Simulation summary

olivine-type Ca$_2$SiS$_4$ was studied in r²SCAN, where its bulk modulus equals 46 GPa.
ordered Rb$_{0.5}$Na$_{0.5}$OH [I4/mcm, #140] was studied in r2SCAN+rVV10, where its bulk modulus equals 32 GPa.
Ti3ZnN [Cmcm] was studied in r²SCAN, where its bulk modulus equals 160 GPa.
Within r2SCAN+rVV10, AlSb [F-43m, #216] is found to have a bulk modulus of 57 GPa. In experiments on it, the bulk modulus is 58.2 GPa (zincblende).